Computed values

Q: What does ωB97X-D3(BJ) give for the reactant complex of the gas-phase ligand exchange Ti(N(CH3)2)3Cp + Zn(C2H5)2 → Ti(N(CH3)2)2(C2H5)Cp + Zn(N(CH3)2)(C2H5) (singlet)?
A: The Zn-N distance (bond that the reaction forms) is 2.37 Å and the Zn-N Mayer bond order (bond that the reaction forms) is 0.13.

Q: What does ωB97X-D3(BJ) give for the reactant complex of the gas-phase ligand exchange Rh(Me-amd)(CO)2 + Zn(C2H5)2 → Rh(C2H5)(CO)2 + Zn(Me-amd)(C2H5) (singlet; Me-amd: N,N'-dimethylacetamidinate)?
A: The Zn-N distance (bond that the reaction forms) is 2.36 Å and the Zn-N Mayer bond order (bond that the reaction forms) is 0.12.